DFT results

crystal & system & functional & shortest Nb-Mo distance from the solute [Å] & Bader charge of the Nb solute [e] & Voronoi volume of the Nb solute [Å³] \\
\hline
grain-boundary Nb in bcc Mo, S3 (111)[1$\bar{1}$0] symmetric tilt boundary & energetically preferred site, 0.69 nm² of boundary area per solute atom & r²SCAN & 2.70 & 0.74 & 17.7 \\